[rev-vdW-DF2] amorphous SiO2 with a surface OH density of 4.1 nm⁻², band of the Si-O stretch of OH bonded to Si (the 2nd highest in wavenumber of 3 such; 2 modes per cell) at the reacting site before the step O-H* + O-SiMe2(NMe2)* → (O)2SiMe2* + HNMe2 (earlier: SiMe2(NMe2)2 binds at O-H and loses NMe2 as HNMe2), 1.5 nm² supercell (remark: such values missed their lab check in r2SCAN+rVV10; one small patch, and a learned potential made the glass): harmonic vibrational frequency (intensity-weighted average) = 968 cm-1